formula; symmetry; system; functional; result
LiNbO3-type zinc metastannate; R3c; (112̄0) facet; r2SCAN meta-GGA; surface energy 1.6 J/m²
Lu₂Cu₂In; P4/mbm; -; r2SCAN meta-GGA; "density 9.94 g/cm³; energy above competing phases -40 meV/atom; cohesive energy 4.18 eV/atom; states at Fermi level 0.68 per eV per atom"
Bi₂SeS₂; R3̄m; -; rev-vdW-DF2; volume 27 Å³ per atom
AgVF₆; C2/m; -; HSE06 hybrid DFT; "theoretical least direct gap 2.84 eV; density 3.13 g/cm³; energy above competing phases -40 meV/atom"